compound & space group & case & experimental value & functional & result \\
\hline
Rh2PtSn & R-3m & - & - & r2SCAN & theoretical density 13.90 g/cm^3; energy above the convex hull of competing phases 35 meV per atom; E$_{coh}$ per atom 5.26 eV per atom; density of states at the Fermi level 0.66 per eV per atom \\
triclinic HfO$_{10}$PbSi$_{2}$Sr$_{2}$ & P$\bar{1}$ & - & - & r2SCAN & theoretical density 5.94 g/cm^3; energy above the convex hull of competing phases 9 meV per atom; E$_{coh}$ per atom 6.09 eV per atom \\
monoclinic CrMn$_{2}$O$_{6}$Sb & P2$_{1}$ & - & - & r2SCAN+U & theoretical density 5.54 g/cm^3; energy above the convex hull of competing phases 34 meV per atom \\
monoclinic Al$_{2}$CaO$_{6}$Si & P2$_{1}$/c & - & Al2CaO6Si (pyroxene, C2/c): density 3.36 g/cm³ & r2SCAN & theoretical density 3.44 g/cm^3; energy above the convex hull of competing phases 24 meV per atom; E$_{coh}$ per atom 6.39 eV per atom \\
CuPt-ordered InSb$_{0.5}$As$_{0.5}$ & - & - & - & r2SCAN+rVV10 & theoretical density 5.64 g/cm^3; energy above the convex hull of competing phases 27 meV per atom; E$_{coh}$ per atom 3.04 eV per atom; density of states at the Fermi level 0.01 per eV per atom \\
monoclinic Bi$_{7}$CaCu$_{7}$O$_{8}$Se$_{8}$Tc & Pm & - & - & r2SCAN & theoretical density 8.25 g/cm^3; energy above the convex hull of competing phases 77 meV per atom; E$_{coh}$ per atom 3.77 eV per atom \\
monoclinic Mg-Ru-Ga compound MgRu$_{8}$Ga$_{23}$ & C2/m & - & - & r2SCAN & theoretical density 7.18 g/cm^3; energy above the convex hull of competing phases 18 meV per atom; E$_{coh}$ per atom 4.04 eV per atom; density of states at the Fermi level 0.23 per eV per atom \\
cubic potassium molybdenum telluride (K$_{2}$Mo$_{3}$Te$_{4}$) & Pm$\bar{3}$m & - & - & r2SCAN & theoretical density 5.03 g/cm^3; energy above the convex hull of competing phases 140 meV per atom; E$_{coh}$ per atom 3.62 eV per atom \\
cubic lead iridium oxide (Pb$_{3}$Ir$_{3}$O$_{11}$) & Pn$\bar{3}$ & no spin & - & r2SCAN & theoretical density 10.57 g/cm^3; E$_{coh}$ per atom 4.58 eV per atom; density of states at the Fermi level 0.676 per eV per atom \\
tetragonal BeGa$_{2}$N$_{4}$Si & I$\bar{4}$ & - & - & r2SCAN & theoretical density 4.94 g/cm^3; energy above the convex hull of competing phases 28 meV per atom; E$_{coh}$ per atom 5.14 eV per atom \\
TiSe5 & Cmcm & - & - & r2SCAN+rVV10 & theoretical density 5.03 g/cm^3; energy above the convex hull of competing phases 4 meV per atom; E$_{coh}$ per atom 3.72 eV per atom; density of states at the Fermi level 0.01 per eV per atom \\
ScCo3B & Pm-3m & - & - & r2SCAN & theoretical density 6.77 g/cm^3; energy above the convex hull of competing phases 97 meV per atom; E$_{coh}$ per atom 5.15 eV per atom; density of states at the Fermi level 0.31 per eV per atom \\
monoclinic In$_{10}$MgS$_{6}$Se$_{10}$ & Cm & - & - & r2SCAN & theoretical density 5.14 g/cm^3; energy above the convex hull of competing phases 34 meV per atom; E$_{coh}$ per atom 3.30 eV per atom \\
Sc2WSi2 & P4/mbm & - & - & r2SCAN & theoretical density 6.43 g/cm^3; energy above the convex hull of competing phases 84 meV per atom; E$_{coh}$ per atom 5.68 eV per atom; density of states at the Fermi level 0.49 per eV per atom \\
trigonal KLa$_{7}$Pt$_{2}$Rh$_{2}$Te$_{6}$ & P$\bar{3}$m1 & - & - & r2SCAN+rVV10 & theoretical density 7.14 g/cm^3; energy above the convex hull of competing phases 28 meV per atom; E$_{coh}$ per atom 5.36 eV per atom; density of states at the Fermi level 0.51 per eV per atom \\
Cs2Pt3Ge3 & Cmcm & - & - & r2SCAN & theoretical density 8.14 g/cm^3; energy above the convex hull of competing phases 74 meV per atom; E$_{coh}$ per atom 4.18 eV per atom; density of states at the Fermi level 0.29 per eV per atom \\